Simulation summary

Sr3InN in Pm-3m was studied in r²SCAN+rVV10, where its intensity reflection coefficient at 450 nm equals 25 %, its intensity reflection coefficient at 550 nm equals 24 %, its intensity reflection coefficient at 633 nm equals 26 % and its intensity reflection coefficient at 650 nm equals 26 %.

Within r2SCAN meta-GGA, Ag2CoV2Se6 in C2/m is found to have a Se 4p PDOS per atom integrated over occupied states of 4.5 and an occupied Se 4p band center relative to the Fermi level of -3.32 eV.

Within r2SCAN meta-GGA, TiNbAu6 in C2/m is found to have a magnetic moment of 0.00 Bohr magnetons per atom.

ScMnP in P-62m was studied in r2SCAN meta-GGA, where its magnetic moment equals 0.97 Bohr magnetons per atom.

Ca8Zn2P in C2/m was studied in r2SCAN meta-GGA, where its magnetization equals 0.027 T and its P(EF) equals -9 %.

Y6NiI10 in P-1 was studied in r²SCAN+rVV10, where its minimum Y–Ni interatomic distance equals 2.63 Å and its minimum Y–I interatomic distance equals 3.02 Å.

Y8CuAg2 in Cm was studied in r2SCAN meta-GGA, where its ⟨q_Bader⟩(Y) equals 0.83 e, its ⟨q_Bader⟩(Cu) equals -2.47 e and its ⟨q_Bader⟩(Ag) equals -2.08 e.

Within r2SCAN meta-GGA, Sc4HfZr3 in Pmn21 is found to have an enthalpy of formation of 0.01 eV/atom.

FeCo6 in C2/m was studied in r2SCAN meta-GGA, where its plasma energy equals 7.46 eV, its vF,rms equals 5.23 ×10⁵ m/s, its bulk resistivity × electron mean free path equals 6.28 ×10⁻¹⁶ Ω m², its minimum plasma frequency equals 7.39 eV, its ħω_p (max) equals 7.56 eV and its product of bulk resistivity and mean free path (ρ0λ) along the optimal axis equals 6.03 ×10⁻¹⁶ Ω m².

C10H3Br2Cl2IN2 in P1 was studied in r²SCAN+rVV10, where its ⟨q_Bader⟩(C) equals 0.25 e, its ⟨q_Bader⟩(H) equals 0.10 e, its ⟨q_Bader⟩(N) equals -1.28 e, its ⟨q_Bader⟩(I) equals 0.23 e, its ⟨q_Bader⟩(Br) equals -0.03 e and its ⟨q_Bader⟩(Cl) equals -0.22 e.

Within r2SCAN meta-GGA, CaCuSi in P-6m2 is found to have a real part of the relative permittivity at 633 nm of -7.4 and an optical dielectric constant (imaginary part, 633 nm) of 15.

Within r2SCAN meta-GGA, CaIrAl4 in Pmma is found to have an interband ε2 averaged over 800–2500 nm of 13.

Within r2SCAN meta-GGA, D019 Mn3Ga is found to have an intensity reflection coefficient at 450 nm of 45 %, an intensity reflection coefficient at 550 nm of 46 %, an intensity reflection coefficient at 633 nm of 50 % and an intensity reflection coefficient at 650 nm of 51 %.

Cs4Li2BiSb in P-6m2 was studied in r²SCAN+rVV10, where its me* equals 0.20 mₑ.

Within r²SCAN+rVV10, FrGdSe4 in P4/nbm is found to have a basal-plane hole effective mass of 0.35 mₑ.

Within r²SCAN+rVV10, TlHSO4 in P21/c is found to have a Tl 6s PDOS per atom integrated over occupied states of 1.9, an occupied Tl 6s band centre relative to the VBM of -1.79 eV, a Tl 6p PDOS per atom integrated over occupied states of 0.5, an occupied Tl 6p band centre relative to the VBM of -3.84 eV, a H 1s PDOS per atom integrated over occupied states of 0.4 and an occupied H 1s band centre relative to the VBM of -8.45 eV.

Ca3MgMnO6 in R-3c was studied in r²SCAN+U, where its largest sphere-integrated spin magnetic moment equals 2.58 μ_B, its mean spin splitting ⟨ΔEs⟩ of the filled bands (topmost 1 eV) equals 0.011 eV, its average spin splitting in the lowest 1 eV of unoccupied states equals 0.006 eV and its altermagnetic stabilisation energy, min E_other − min EAM equals 1.4 meV per magnetic atom.

Within r2SCAN meta-GGA, Ca2Co2As2N in C2/m is found to have a Co 3d PDOS per atom integrated over occupied states of 7.7, an occupied Co 3d band center relative to the Fermi level of -2.78 eV, an As 4s PDOS per atom integrated over occupied states of 1.7, an occupied As 4s band center relative to the Fermi level of -11.62 eV, an As 4p PDOS per atom integrated over occupied states of 4.2 and an occupied As 4p band center relative to the Fermi level of -3.58 eV.

The Mössbauer hyperfine parameters of 237Np in TlRhNpSe3 in Cmcm was studied in r²SCAN+rVV10, where its Np isomer shift relative to NpAl2 equals 4 mm/s.

Ti2TaRh5 in Pbam was studied in r2SCAN meta-GGA, where its Ti 3d contribution to N(EF) in states per eV per Ti atom equals 0.30, its Ta 5d contribution to N(EF) in states per eV per Ta atom equals 0.35 and its Rh 4d contribution to N(EF) in states per eV per Rh atom equals 0.24.

Within r2SCAN meta-GGA, YRhGa3Ge in I4mm is found to have an elastic modulus c11 of 170 GPa, an elastic modulus c12 of 42.7 GPa, an elastic modulus c13 of 67.8 GPa, an elastic modulus c33 of 173 GPa, an elastic modulus c44 of 43.3 GPa and an elastic modulus c66 of 31.1 GPa.

rock-salt calcium polonide was studied in r²SCAN+rVV10, where its calculated smallest direct gap including spin–orbit coupling (SOC) equals 1.73 eV.

Within r²SCAN+rVV10, RbTlS2 in I4/mcm is found to have a minimum Tl–S interatomic distance of 2.57 Å and a minimum Rb–S interatomic distance of 3.43 Å.

Within r2SCAN meta-GGA, ScMn3Si2 in P6/mmm is found to have an enthalpy of formation of -0.42 eV/atom.